Rb4 S8 Sc3 Y1 (R3̄m) by r²SCAN → volume 25.1 Å^3/atom
magnesium aluminium oxide spinel (Fd3̄m) by r²SCAN → ion-clamped dielectric constant (r²SCAN) 2.90; vs measured: electronic permittivity 3 (square of refractive index)
Cr2 O12 Ti1 Zr2 (Pbcn) by r2SCAN, of the electrons alone, at long wavelengths → refractive index 1.930, optical birefringence 0.050
LiInO2 (Pnma) by r2SCAN+rVV10 → B_0 132 GPa
NaLi3WO5 (P-1), (11-1) surface by r²SCAN → surface formation energy 0.57 J/m^2
indium metal (In) (P6̄m2) by r2SCAN+rVV10 (remark: with most of the surface rearranged) → average surface energy γ_avg of the Wulff particle 0.34 J/m^2, relative area of the most exposed facet family in the Wulff construction 42 %, flatness of the equilibrium crystal shape 1.69, elongation of the crystal's equilibrium form 1, sphericity of the Wulff shape 0.87, formation energy of a 5 nm nanoparticle 0.125 eV per atom; vs measured: In (phase not stated): mean surface energy 0.674 J/m² (high temperature, printed temperature unit doubtful)
Cr1 N2 Ti1 (I4₁/amd) by revTPSS → formation enthalpy -1.19 eV per atom
Al2 Li1 N1 O2 (Cmc2₁) by an optimally tuned hybrid → calculated E_g 7.04 eV
Fe3 Te4 (R3̄) by r²SCAN → formation enthalpy -0.04 eV per atom
Ni2Pd4Pt3 (Cmmm), (151) surface by r²SCAN → surface formation energy 1.87 J/m^2
Ac5Ni2Pd2In (P2/m) by r²SCAN → mass density 9.35 g/cm³, energy relative to the most stable decomposition products 59 meV atom⁻¹, cohesive energy 4.24 eV per atom, total DOS at the Fermi energy 0.75 per eV per atom
MgWSiN4 (I-4) by r²SCAN → shear modulus μ 57 GPa, modulus of elasticity in tension 147 GPa